With DFT (r2SCAN), we obtain for Hf5SnGe2 (I4/mcm, No. 140) a n(Hf 5d) per atom summed over filled states of 3.1, a centre of gravity of the occupied Hf 5d states with respect to the Fermi energy of -1.84 eV, a n(Sn 5s) per atom summed over filled states of 1.2, a centre of gravity of the occupied Sn 5s states with respect to the Fermi energy of -8.24 eV, a n(Sn 5p) per atom summed over filled states of 3.1 and a centre of gravity of the occupied Sn 5p states with respect to the Fermi energy of -2.94 eV.

With DFT (r2SCAN), we obtain for LiMgPdSn-type VFeCoAl a n(V 3d) per atom summed over filled states of 3.9, a centre of gravity of the occupied V 3d states with respect to the Fermi energy of -2.54 eV, a n(Fe 3d) per atom summed over filled states of 7.0, a centre of gravity of the occupied Fe 3d states with respect to the Fermi energy of -2.14 eV, a n(Co 3d) per atom summed over filled states of 7.9 and a centre of gravity of the occupied Co 3d states with respect to the Fermi energy of -2.63 eV.

With r2SCAN+rVV10, we obtain for TlSnCl3 (R-3, No. 148) a n(Tl 6s) per atom summed over filled states of 1.9, an occupied Tl 6s band center relative to the valence band maximum of -3.17 eV, a n(Tl 6p) per atom summed over filled states of 0.8, a n(Sn 5s) per atom summed over filled states of 1.9, an occupied Sn 5s band center relative to the valence band maximum of -4.22 eV and a n(Sn 5p) per atom summed over filled states of 1.4.

Calculations on Zr4W3 (P6/mmm) with DFT (r2SCAN) yield a n(Zr 4d) per atom summed over filled states of 3.1, a centre of gravity of the occupied Zr 4d states with respect to the Fermi energy of -1.43 eV, a n(W 5d) per atom summed over filled states of 5.0 and a centre of gravity of the occupied W 5d states with respect to the Fermi energy of -2.01 eV.

Calculations on NbOTe4Cl4 (P-1) with r2SCAN+rVV10 yield a n(Nb 4d) per atom summed over filled states of 2.8, an occupied Nb 4d band center relative to the valence band maximum of -4.50 eV, a n(O 2p) per atom summed over filled states of 4.7, an occupied O 2p band center relative to the valence band maximum of -4.16 eV, a n(Te 5s) per atom summed over filled states of 1.9 and an occupied Te 5s band center relative to the valence band maximum of -10.90 eV.

With r2SCAN+rVV10, we obtain for CaIn2Te4 (I422) a n(In 5s) per atom summed over filled states of 1.1, an occupied In 5s band center relative to the valence band maximum of -5.70 eV, a n(In 5p) per atom summed over filled states of 1.8, a n(Te 5s) per atom summed over filled states of 1.8, an occupied Te 5s band center relative to the valence band maximum of -10.49 eV and a n(Te 5p) per atom summed over filled states of 4.6.

With DFT (r2SCAN), we obtain for La3CoIn (Pm-3m, No. 221) a n(La 5d) per atom summed over filled states of 2.2, a centre of gravity of the occupied La 5d states with respect to the Fermi energy of -1.70 eV, a n(La 4f) per atom summed over filled states of 0.2, a centre of gravity of the occupied La 4f states with respect to the Fermi energy of -1.39 eV, a n(Co 3d) per atom summed over filled states of 7.9 and a centre of gravity of the occupied Co 3d states with respect to the Fermi energy of -2.28 eV.

Calculations on K2SnHBr5 (Cmc21, No. 36) with r2SCAN+rVV10 yield a n(K 3p) per atom summed over filled states of 6.0, an occupied K 3p band center relative to the valence band maximum of -13.03 eV, a n(Sn 5s) per atom summed over filled states of 2.0, an occupied Sn 5s band center relative to the valence band maximum of -4.96 eV, a n(Sn 5p) per atom summed over filled states of 1.4 and a n(H 1s) per atom summed over filled states of 0.5.

With r2SCAN+rVV10, we obtain for TlSe-type In0.5Ga0.5Te (I4/mcm, No. 140) a n(In 5s) per atom summed over filled states of 1.8, a centre of gravity of the occupied In 5s states with respect to the Fermi energy of -3.93 eV, a n(In 5p) per atom summed over filled states of 1.2, a n(Ga 4s) per atom summed over filled states of 1.2, a centre of gravity of the occupied Ga 4s states with respect to the Fermi energy of -7.32 eV and a n(Ga 4p) per atom summed over filled states of 1.9.

With DFT (r2SCAN), we obtain for SrLaAg2Ge2 (P-3m1, No. 164) a n(Ge 4s) per atom summed over filled states of 1.5, a centre of gravity of the occupied Ge 4s states with respect to the Fermi energy of -8.04 eV, a n(Ge 4p) per atom summed over filled states of 3.5 and a centre of gravity of the occupied Ge 4p states with respect to the Fermi energy of -1.55 eV.

Calculations on RbPu4O12 (P-1) with r2SCAN+U yield a n(Rb 4p) per atom summed over filled states of 5.9, an occupied Rb 4p band center relative to the valence band maximum of -9.35 eV, a n(Pu 6d) per atom summed over filled states of 1.4, an occupied Pu 6d band center relative to the valence band maximum of -3.91 eV, a n(Pu 5f) per atom summed over filled states of 4.8 and an occupied Pu 5f band center relative to the valence band maximum of -2.09 eV.

Calculations on C6H6NO8PrS (P-1, No. 2) with r2SCAN+rVV10 yield a n(C 2p) per atom summed over filled states of 2.7, an occupied C 2p band center relative to the valence band maximum of -5.10 eV, a n(O 2p) per atom summed over filled states of 4.8, an occupied O 2p band center relative to the valence band maximum of -3.14 eV, a n(S 3p) per atom summed over filled states of 1.2 and an occupied S 3p band center relative to the valence band maximum of -6.56 eV.

Calculations on RbCuFeBr5 (P1, No. 1) with r2SCAN+U+rVV10 yield a n(Rb 4p) per atom summed over filled states of 6.0, an occupied Rb 4p band center relative to the valence band maximum of -9.75 eV, a n(Cu 3d) per atom summed over filled states of 9.5, an occupied Cu 3d band center relative to the valence band maximum of -2.15 eV, a n(Fe 3d) per atom summed over filled states of 6.2 and an occupied Fe 3d band center relative to the valence band maximum of -4.09 eV.

With DFT (r2SCAN), we obtain for CaScAl2 (P4/mmm, No. 123) a n(Sc 3d) per atom summed over filled states of 1.9, a centre of gravity of the occupied Sc 3d states with respect to the Fermi energy of -1.78 eV, a n(Al 3p) per atom summed over filled states of 2.6 and a centre of gravity of the occupied Al 3p states with respect to the Fermi energy of -2.13 eV.

With r2SCAN+rVV10, we obtain for BaAu2SnSeS3 (P1) a n(Ba 5p) per atom summed over filled states of 6.0, an occupied Ba 5p band center relative to the valence band maximum of -13.38 eV, a n(Au 5d) per atom summed over filled states of 9.6, an occupied Au 5d band center relative to the valence band maximum of -3.54 eV, a n(Sn 5s) per atom summed over filled states of 1.2 and an occupied Sn 5s band center relative to the valence band maximum of -9.03 eV.

Calculations on Zr3C2Bi (P63/mmc, No. 194) with DFT (r2SCAN) yield a n(Zr 4d) per atom summed over filled states of 2.9, a n(C 2p) per atom summed over filled states of 3.3, a centre of gravity of the occupied C 2p states with respect to the Fermi energy of -3.38 eV, a n(Bi 6s) per atom summed over filled states of 1.7, a centre of gravity of the occupied Bi 6s states with respect to the Fermi energy of -11.76 eV and a n(Bi 6p) per atom summed over filled states of 3.4.

With r2SCAN+rVV10, we obtain for CrHfSe4 (P2/m) a n(Cr 3d) per atom summed over filled states of 4.8, a centre of gravity of the occupied Cr 3d states with respect to the Fermi energy of -2.01 eV, a n(Hf 5d) per atom summed over filled states of 2.7, a n(Se 4p) per atom summed over filled states of 4.4 and a centre of gravity of the occupied Se 4p states with respect to the Fermi energy of -2.52 eV.

With DFT (r2SCAN), we obtain for Sc3Si5 (Fdd2, No. 43) a n(Sc 3d) per atom summed over filled states of 2.1, a centre of gravity of the occupied Sc 3d states with respect to the Fermi energy of -2.22 eV, a n(Si 3p) per atom summed over filled states of 3.0 and a centre of gravity of the occupied Si 3p states with respect to the Fermi energy of -3.84 eV.

Calculations on Y2Pd5Au5 (C2/m, No. 12) with DFT (r2SCAN) yield a n(Y 4d) per atom summed over filled states of 2.1, a centre of gravity of the occupied Y 4d states with respect to the Fermi energy of -3.52 eV, a n(Pd 4d) per atom summed over filled states of 9.4, a centre of gravity of the occupied Pd 4d states with respect to the Fermi energy of -2.59 eV, a n(Au 5d) per atom summed over filled states of 9.7 and a centre of gravity of the occupied Au 5d states with respect to the Fermi energy of -4.76 eV.

Calculations on As2Se2S (P-1, No. 2) with r2SCAN+rVV10 yield a n(As 4s) per atom summed over filled states of 1.8, an occupied As 4s band center relative to the valence band maximum of -11.06 eV, a n(As 4p) per atom summed over filled states of 2.9, a n(Se 4p) per atom summed over filled states of 4.2, an occupied Se 4p band center relative to the valence band maximum of -3.08 eV and a n(S 3p) per atom summed over filled states of 4.4.

Calculations on KNiP3O9 (R3, No. 146) with r2SCAN+U yield a n(K 3p) per atom summed over filled states of 6.0, an occupied K 3p band center relative to the valence band maximum of -10.83 eV, a n(Ni 3d) per atom summed over filled states of 8.2, an occupied Ni 3d band center relative to the valence band maximum of -1.61 eV, a n(P 3p) per atom summed over filled states of 1.1 and an occupied P 3p band center relative to the valence band maximum of -5.79 eV.

Calculations on Co2(SeO3)Cl2 (P21/m, No. 11) with r2SCAN+U+rVV10 yield a n(O 2p) per atom summed over filled states of 4.9 and an occupied O 2p band center relative to the valence band maximum of -3.70 eV.

Calculations on Pu(SeO3)2 (P21/c, No. 14) with r2SCAN+U yield a n(Pu 6d) per atom summed over filled states of 1.4, an occupied Pu 6d band center relative to the valence band maximum of -3.83 eV, a n(Pu 5f) per atom summed over filled states of 4.7, an occupied Pu 5f band center relative to the valence band maximum of -1.59 eV, a n(Se 4p) per atom summed over filled states of 2.1 and an occupied Se 4p band center relative to the valence band maximum of -4.81 eV.

With DFT (r2SCAN), we obtain for NbRhIrCu (F-43m, No. 216) a n(Nb 4d) per atom summed over filled states of 4.1, a centre of gravity of the occupied Nb 4d states with respect to the Fermi energy of -3.81 eV, a n(Rh 4d) per atom summed over filled states of 8.3, a centre of gravity of the occupied Rh 4d states with respect to the Fermi energy of -3.28 eV, a n(Ir 5d) per atom summed over filled states of 8.0 and a centre of gravity of the occupied Ir 5d states with respect to the Fermi energy of -3.56 eV.

With r2SCAN+U, we obtain for RbCrMoF6 (C2/c, No. 15) a n(Rb 4p) per atom summed over filled states of 6.0, an occupied Rb 4p band center relative to the valence band maximum of -10.75 eV, a n(Cr 3d) per atom summed over filled states of 4.3, an occupied Cr 3d band center relative to the valence band maximum of -1.67 eV, a n(Mo 4d) per atom summed over filled states of 3.8 and an occupied Mo 4d band center relative to the valence band maximum of -4.09 eV.

Calculations on ZrWCr (Imma) with DFT (r2SCAN) yield a n(Zr 4d) per atom summed over filled states of 3.0, a centre of gravity of the occupied Zr 4d states with respect to the Fermi energy of -1.68 eV, a n(W 5d) per atom summed over filled states of 5.0, a centre of gravity of the occupied W 5d states with respect to the Fermi energy of -2.17 eV, a n(Cr 3d) per atom summed over filled states of 5.1 and a centre of gravity of the occupied Cr 3d states with respect to the Fermi energy of -1.79 eV.

Calculations on V4SnC2S (P-6m2, No. 187) with DFT (r2SCAN) yield a n(C 2p) per atom summed over filled states of 3.4, a centre of gravity of the occupied C 2p states with respect to the Fermi energy of -4.57 eV, a n(S 3p) per atom summed over filled states of 4.6 and a centre of gravity of the occupied S 3p states with respect to the Fermi energy of -5.75 eV.

With DFT (r2SCAN), we obtain for La2Cu (Cmcm, No. 63) a n(La 5d) per atom summed over filled states of 2.4, a centre of gravity of the occupied La 5d states with respect to the Fermi energy of -1.30 eV, a n(La 4f) per atom summed over filled states of 0.1, a centre of gravity of the occupied La 4f states with respect to the Fermi energy of -1.04 eV, a n(Cu 3d) per atom summed over filled states of 9.7 and a centre of gravity of the occupied Cu 3d states with respect to the Fermi energy of -3.01 eV.

With r2SCAN+rVV10, we obtain for CuGa2AsTe2 (I-4m2, No. 119) a n(Cu 3d) per atom summed over filled states of 9.8, an occupied Cu 3d band center relative to the valence band maximum of -2.48 eV, a n(Ga 4s) per atom summed over filled states of 1.1, an occupied Ga 4s band center relative to the valence band maximum of -7.59 eV, a n(Ga 4p) per atom summed over filled states of 1.9 and a n(As 4s) per atom summed over filled states of 1.5.

With DFT (r2SCAN), we obtain for BaPt5Si2 (Immm, No. 71) a n(Ba 5p) per atom summed over filled states of 6.0, a centre of gravity of the occupied Ba 5p states with respect to the Fermi energy of -13.16 eV, a n(Pt 5d) per atom summed over filled states of 9.1, a centre of gravity of the occupied Pt 5d states with respect to the Fermi energy of -3.80 eV, a n(Si 3p) per atom summed over filled states of 2.9 and a centre of gravity of the occupied Si 3p states with respect to the Fermi energy of -5.02 eV.

Calculations on Ba2Au3Sn (Pmm2) with DFT (r2SCAN) yield a n(Ba 5p) per atom summed over filled states of 6.0, a centre of gravity of the occupied Ba 5p states with respect to the Fermi energy of -13.84 eV, a n(Au 5d) per atom summed over filled states of 9.8, a centre of gravity of the occupied Au 5d states with respect to the Fermi energy of -4.41 eV, a n(Sn 5s) per atom summed over filled states of 1.7 and a centre of gravity of the occupied Sn 5s states with respect to the Fermi energy of -7.21 eV.

Calculations on Ti3Pd3GeSi2 (P-62m) with DFT (r2SCAN) yield a n(Ge 4p) per atom summed over filled states of 3.2, a centre of gravity of the occupied Ge 4p states with respect to the Fermi energy of -3.59 eV, a n(Si 3p) per atom summed over filled states of 3.2 and a centre of gravity of the occupied Si 3p states with respect to the Fermi energy of -3.45 eV.